Calculated properties

Calculations on a neutral Ti vacancy (next to 2 Ge and 8 Si) in Ti2GeSi3 (C2) (36-atom cell) with PBEsol yield an average nearest-neighbor outward relaxation at the defect site of -0.040 Å and a largest host-atom relaxation distance of 0.180 Å. With r2SCAN, we obtain for MgZnSi2N4 (Pc) a computed energy gap of 4.07 eV.